| Compound | Symmetry | Theory | Remark | Absorption threshold for vertical transitions at α = 1 μm⁻¹ [eV] | Calculated energy difference ΔE (absorption onset minus band gap) [eV] | Absorption threshold for vertical transitions at α = 10 μm⁻¹ [eV] | Direct absorption coefficient at 589 nm [per μm] | Limiting efficiency of a 0.5-micrometre-thick solar cell based on the direct absorption spectrum [%] |
|---|---|---|---|---|---|---|---|---|
| AgIO2F2 | Cmcm | r2SCAN+rVV10 shifted to the HSE06 gap | - | 4.44 | 0.18 | 4.61 | 0.00 | 0.0 |
| Ta2W2O11 | C2, monoclinic | r2SCAN shifted to the HSE06 gap | - | 4.45 | 0.90 | 4.94 | 0.00 | 0.0 |
| MgGaF5 | C2221, orthorhombic | r2SCAN shifted to the HSE06 gap | - | 8.45 | 0.11 | 9.04 | 0.00 | 0.0 |
| CsKPaCl6 | P-31c, trigonal | r2SCAN+rVV10 shifted to the HSE06 gap | - | 4.80 | 1.36 | 5.03 | 0.00 | 0.1 |
| K3Na3MgBr8 | R-3m, rhombohedral | r2SCAN+rVV10 shifted to the HSE06 gap | - | 5.45 | 0.02 | 6.29 | 0.00 | 0.0 |
| Na4VO4(OH) | Pnma, orthorhombic | r2SCAN shifted to the HSE06 gap | - | 5.73 | 0.04 | 5.79 | 0.00 | 0.0 |
| MgAl6O10 | Cm, monoclinic | r2SCAN shifted to the HSE06 gap | - | 6.35 | 2.50 | 7.85 | 0.00 | 0.0 |
| Cs2NbOCl5 | I4mm | r2SCAN+rVV10 shifted to the HSE06 gap | - | 3.68 | 0.36 | 4.21 | 0.00 | 0.6 |
| BaTm2CuO5 | Pnma, orthorhombic | r2SCAN shifted to the HSE06 gap | 4f levels left out | 3.78 | 0.02 | 3.82 | 0.00 | 0.3 |
| (C8H14N2)Cl2 | P-1, triclinic | r2SCAN+rVV10 shifted to the HSE06 gap | - | 5.14 | 0.19 | 5.33 | 0.00 | 0.0 |
| PbAl12O19 | P63/mmc, hexagonal | r2SCAN shifted to the HSE06 gap | - | 5.89 | 0.11 | 5.91 | 0.00 | 0.0 |
| Ca3Cu2Ni(PO4)4 | P21, monoclinic | r2SCAN+U shifted to the HSE06 gap | - | 3.88 | 0.10 | 4.82 | 0.00 | 0.1 |
| C4H6N2O4 | P-1, triclinic | r2SCAN+rVV10 shifted to the HSE06 gap | - | 4.92 | 0.25 | 5.43 | 0.00 | 0.0 |
| RaSn2O2(OH)2 | P21/m, monoclinic | r2SCAN+rVV10 shifted to the HSE06 gap | - | 3.14 | 0.40 | 3.59 | 0.00 | 2.8 |
| K2Ni(SeO4)2·6H2O | P21/c | r2SCAN+U shifted to the HSE06 gap | - | 6.57 | 1.06 | 7.22 | 0.00 | 0.0 |
| CaTaAsO6 | P-31c, trigonal | r2SCAN shifted to the HSE06 gap | - | 5.10 | 0.53 | 5.48 | 0.00 | 0.0 |
| C10H13Cl2N3O4 | P-1, triclinic | r2SCAN+rVV10 shifted to the HSE06 gap | - | 4.38 | 0.08 | 4.51 | 0.00 | 0.0 |
| Sn(SO4)2 | P21/c | r2SCAN shifted to the HSE06 gap | - | 5.46 | 0.55 | 6.21 | 0.00 | 0.0 |
| Li4P2O7 | C2/c, monoclinic | r2SCAN shifted to the HSE06 gap | - | 8.51 | 0.96 | 9.19 | 0.00 | 0.0 |
| CsPbInCl6 | P312, trigonal | r2SCAN+rVV10 shifted to the HSE06 gap | - | 4.77 | 0.24 | 5.63 | 0.00 | 0.0 |
| RbMnSnBr5 | C2/c, monoclinic | r2SCAN+U+rVV10 shifted to the HSE06 gap | - | 3.41 | 0.19 | 3.63 | 0.00 | 1.5 |
| CuPdF4 | Pc | r2SCAN shifted to the HSE06 gap | - | 3.87 | 0.05 | 3.95 | 0.00 | 0.1 |
| CsBe2VF8 | R-3, rhombohedral | r2SCAN+U shifted to the HSE06 gap | - | 6.15 | 2.34 | 7.44 | 0.00 | 0.0 |
| C6H4N2S2 | P21/c | r2SCAN+rVV10 shifted to the HSE06 gap | - | 3.40 | 0.02 | 3.43 | 0.00 | 1.7 |
| ordered Cs0.5K0.5BH4 | R-3m, rhombohedral | r2SCAN shifted to the HSE06 gap | - | 7.20 | 0.22 | 7.33 | 0.00 | 0.0 |
| FeInO3 | R-3, rhombohedral | r2SCAN+U shifted to the HSE06 gap | - | 3.67 | 0.19 | 4.15 | 0.00 | 0.7 |
| Li3Pm2DyS6 | C2/m, monoclinic | r2SCAN shifted to the HSE06 gap | 4f levels left out | 3.62 | 0.91 | 3.70 | 0.00 | 0.7 |
| Rb2ThF6 | P-62m, hexagonal | r2SCAN shifted to the HSE06 gap | - | 8.82 | 0.09 | 8.99 | 0.00 | 0.0 |
| TaVO4 | C2/m | r2SCAN+U shifted to the HSE06 gap | - | 3.17 | 0.04 | 4.80 | 0.00 | 2.4 |
| CsLi2I3 | P-4m2, tetragonal | r2SCAN+rVV10 shifted to the HSE06 gap | - | 5.23 | 0.08 | 5.89 | 0.00 | 0.0 |
| C10H10N4O4S2 | P21/c, monoclinic | r2SCAN+rVV10 shifted to the HSE06 gap | - | 3.48 | 0.12 | 3.64 | 0.00 | 1.3 |
| C21H17AsO | P21, monoclinic | r2SCAN+rVV10 shifted to the HSE06 gap | - | 3.27 | 0.04 | 3.27 | 0.00 | 2.0 |